First-principles data

- powellite (CaMoO₄), (001) plane strained biaxially by -2%: SevenNet-0 (machine-learned potential) strain energy 4.843 meV atom⁻¹, half-trace of the in-plane stress tensor (compression negative) -2.969 GPa
- YScN₂ (space group No. 5), (010) plane strained biaxially by +1%: MACE-MPA-0+D3(BJ) (machine-learned potential) strain energy 3.578 meV atom⁻¹, half-trace of the in-plane stress tensor (compression negative) 4.343 GPa
- Ga2Te5 (space group I4/m), +2% uniaxial strain along [100]: DFT (PBEsol) strain energy 1.483 meV atom⁻¹, tension-positive uniaxial stress 0.834 GPa
- wurtzite GaAs (space group No. 186), (112̄0) plane strained biaxially by +3%: DFT-LDA strain energy 18.95 meV atom⁻¹, half-trace of the in-plane stress tensor (compression negative) 4.287 GPa
- ilmenite-type ZnSnO3 (space group R-3), +1% uniaxial strain along [0001], other dimensions held: r2SCAN meta-GGA strain energy 0.692 meV atom⁻¹, tension-positive uniaxial stress 2.218 GPa
- MgZn₅O₆ (space group No. 21), (010) plane strained biaxially by -0.8%: rigid-ion Morse (force field) strain energy 0.359 meV atom⁻¹, half-trace of the in-plane stress tensor (compression negative) -0.640 GPa
- MnRh5Cu2 (space group I4/mmm), +1.6% biaxial strain in the (100) plane: PET-OMat-S (machine-learned potential) strain energy 5.119 meV atom⁻¹, half-trace of the in-plane stress tensor (compression negative) 3.712 GPa
- TiPtSi₂ (space group No. 47), ε = -3% along [010], all other strain components zero: PET-MAD-S 1.6 (machine-learned potential) (remark: doubtful: it relaxed to a cell whose proportions differ from the given one's by over 8%) strain energy 9.406 meV atom⁻¹, tension-positive uniaxial stress -7.482 GPa